## La2AuGaSe5 in Cmc21
r²SCAN+rVV10 results
V_zz at the Au nucleus: 38.4 ×10²¹ V/m²
gold electric field gradient (EFG) asymmetry parameter: 0.26
magnitude of C_Q(Au): 508 MHz
maximum gold nuclear quadrupole resonance (NQR) frequency: 257 MHz

## orthorhombic Pd7Se4(100) on orthorhombic Ta3N5(110)
r²SCAN+rVV10 results
interface dipole potential step ΔV: 0.60 eV

## tetragonal MnNiPdAl intermetallic in I-4m2, tetragonal
r²SCAN+SOC results
magnetocrystalline anisotropy constant: -0.40 MJ/m³
magnetic anisotropy energy (MAE): -0.066 meV per magnetic atom

## tetragonal MoNi14Cu intermetallic in P4/mmm, tetragonal
r²SCAN+SOC results
magnetocrystalline anisotropy constant: 0.10 MJ/m³
magnetic anisotropy energy (MAE): 0.0090 meV per magnetic atom

## orthorhombic LaYCo intermetallic in Immm, orthorhombic
r²SCAN results
net spin moment: 0.00 μB per atom

## orthorhombic K3CrO4 (potassium chromium oxide) in Fmm2, orthorhombic
r²SCAN+U results
K rms displacement from equilibrium along a, ⟨u_a²⟩^(1/2), at 298 K: 0.135 Å
root-mean-square displacement of potassium atoms along b at 298 K: 0.141 Å
rms displacement of K along c at 298 K: 0.150 Å
Cr rms displacement from equilibrium along a, ⟨u_a²⟩^(1/2), at 298 K: 0.099 Å
root-mean-square displacement of chromium atoms along b at 298 K: 0.093 Å
rms displacement of Cr along c at 298 K: 0.105 Å

## monoclinic Ta2O3(TeO3)2 in P2_1/c, monoclinic, Ta_Te center, 4e position (0.46, 0.06, 0.83), grown under conditions most conducive to this defect
r²SCAN with HSE06 band edges results
defect formation energy of the +1 charge state for E_F at the valence band edge: -0.57 eV

## In6Se7 in P21/m, holes
HSE06+SOC results
thermoelectric power (TEP) at 300 K with doping of 1e+21 per cubic centimetre: 18 uV/K